Computed values

1. bare Cu(111) against SiOCH (modelled by methylated amorphous SiO2 with 2.8 Si-CH3 and 1.4 OH per nm²), initial uptake of dicarbonyl(cyclopentadienyl)(ethyl)ruthenium after the inhibitor (dimethylamino)trimethylsilane (100 Pa; a full layer wherever it stays), precursor partial pressure 10 Pa: transition-state theory on optB88-vdW//r²SCAN+rVV10 (no better than guessing on published processes) (remark: r2SCAN+rVV10 missed its lab check on sticking probabilities; first steps on ideal surfaces, not a film's selectivity; one patch of a glass that a learned potential made; the limits are for a further step that takes 1 s or no time; the slab may have a lower form; this approach missed its lab check on selectivity; uptake on Cu(111) may be too low) lower limit of log10 of the uptake rate on Cu(111) over that on SiOCH (150 °C) 6.8, lower limit of log10 of the uptake rate on Cu(111) over that on SiOCH (250 °C) 4.8, lower limit of log10 of the uptake rate on Cu(111) over that on SiOCH (350 °C) 2.6, upper limit of log10 of the uptake rate on Cu(111) over that on SiOCH (150 °C) 11.7, upper limit of log10 of the uptake rate on Cu(111) over that on SiOCH (250 °C) 8.9, upper limit of log10 of the uptake rate on Cu(111) over that on SiOCH (350 °C) 7.3